Calculated properties

## NaTi5Se8 [C2/m]
DFT (r2SCAN) results
cell length a: 18.98 Å
b lattice parameter: 3.597 Å
cell length c: 9.027 Å